First-principles data

FePt12In3 [P4/mmm, No. 123] by PBEsol → lowest ω_opt(Γ) (< 0 if imaginary) 40.74 1/cm
Fr3HBr2 [P-3m1, No. 164] by PBEsol → lowest ω_opt(Γ) (< 0 if imaginary) 26.66 1/cm, average electronic part of the relative permittivity 2.985, polarization-averaged long-wavelength refractive index 1.728, optical birefringence (extraordinary minus ordinary) 0.010
Ga4AlAs5 [I-4], +1.5% biaxial strain in the (001) plane by MACE-MPA-0 (machine-learned potential) → lowest ω_opt(Γ) (< 0 if imaginary) 83.77 1/cm
Cd2GaBiO6 [R3, No. 146] by MACE-MPA-0 (machine-learned potential) → lowest ω_opt(Γ) (< 0 if imaginary) 90.45 1/cm